DFT results

Sn4S7Se (space group Cm), +1% uniaxial strain along [001] / PBE+D3(BJ) / strain energy per atom 0.749 meV/atom / σ (uniaxial, tension positive) 1.076 GPa